Calculated properties

harmonic transition-state theory on r2SCAN+rVV10//rev-vdW-DF2 gives N₂H₄* dissociation to 2 NH₂* on Mo(110) pre-covered with 8.0 O atoms/nm² (surface cell area 1.12 nm²) (remark: the same calculation in rev-vdW-DF2 missed its lab check on clean surfaces' barriers; any barrier to entering the layer is left out) a log10(reaction probability per collision from the gas) at 300 °C, site blocking by the layer ignored of 0.0.

harmonic transition-state theory on RPBE//rev-vdW-DF2 predicts that the reaction Nb(CH3)3Cl2* → Nb(CH2)(CH3)2Cl2* + H* on Si-terminated NbSi2(10-12) (remark: the barrier may be too low, as DFT didn't follow the whole path) has a log₁₀ of the surface reaction probability per collision from the gas phase at 300 °C of -16.3.

harmonic transition-state theory on rev-vdW-DF2 predicts that the reaction Ru(acac)2(CO)2* → Ru(acac)2(CO)* + CO* on Ru(0001) precovered with 5.7 NH per nm² (1.59 nm² cell, acac: acetylacetonate) (remark: this method missed its lab check on clean surfaces' barriers; any barrier to entering the layer is left out; may be too fast, as any rise to the separated fragments isn't counted) has a log10(reaction probability per collision from the gas) at 300 °C, site blocking by the layer ignored of 0.0.

harmonic transition-state theory on r2SCAN+rVV10//rev-vdW-DF2 predicts that the reaction Al(acac)Cl2* → AlCl2* + acac* on Al-terminated θ-CuAl2(001) (acac: acetylacetonate) (remark: the same calculation in rev-vdW-DF2 missed its lab check on barriers; DFT didn't follow the whole path) has a log₁₀ of the surface reaction probability per collision from the gas phase at 300 °C of 0.0.

harmonic transition-state theory on RPBE//rev-vdW-DF2 predicts that the reaction Al(CH3)3* → Al(CH3)2* + CH3* on Al/Ni-terminated NiAl(110) precovered with 7.5 Cl per nm² (0.94 nm² cell) has a log10(reaction probability per collision from the gas) at 300 °C, site blocking by the layer ignored of -21.2.

harmonic transition-state theory on r2SCAN+rVV10//rev-vdW-DF2 gives SiHCl₃(a) → SiCl₃(a) + H(a) on Si-terminated t-MoSi₂(112) predosed to a coverage of 12.1 O atoms/nm² (surface cell area 1.24 nm²) (remark: the same calculation in rev-vdW-DF2 missed its lab check on clean surfaces' barriers; the layer has a lower arrangement that the search missed; the surface itself rearranges; may include a further rebuilding of the surface; only an estimate, as no saddle converged) a log10(reaction probability per collision from the gas) at 300 °C, site blocking by the layer ignored of -7.8.

harmonic transition-state theory on rev-vdW-DF2 predicts that the reaction Rh(acac)(CO)2* → Rh(CH3C(O)CHC(CH2)O)(CO)2* + H* on Rh(111) precovered with 23.5 B per nm² (1.57 nm² cell, acac: acetylacetonate) (remark: this method missed its lab check on clean surfaces' barriers; the layer has a lower arrangement that the search missed; the barrier may be too high, as the path starts above the reactants' lowest state; the surface itself rearranges; the search may have missed a lower arrangement of the layer; may be too fast, as any rise to the separated fragments isn't counted) has a log₁₀ of the surface reaction probability per collision from the gas phase at 300 °C of 0.0.

harmonic transition-state theory on RPBE//rev-vdW-DF2 predicts that the decomposition of adsorbed SiH₂Cl₂ to adsorbed SiH₂Cl and adsorbed Cl on silicon-terminated C54 TiSi₂(111) with 8.8 preadsorbed bromine atoms per square nanometer (surface cell area 1.36 nm²) (remark: the layer has a lower arrangement that the search missed; the surface itself rearranges; counts from the reactant's rearranged layer; the top may be too high, as its layer is in a higher form than the reactant's; the search may have missed a lower arrangement of the layer; may include a further rebuilding of the surface; the layer is metastable; only an estimate, as no saddle converged) has a log10(reaction probability per collision from the gas) at 300 °C, site blocking by the layer ignored of -40.6.

harmonic transition-state theory on RPBE//rev-vdW-DF2 predicts that the decomposition of surface-bound C₂H₄ to surface-bound CH₂CH and H on Ir(111) with 3.9 coadsorbed CH₃C per nm² (surface cell area 1.03 nm²) (remark: any barrier to entering the layer is left out) has a log10(reaction probability per collision from the gas) at 300 °C, site blocking by the layer ignored of -7.6.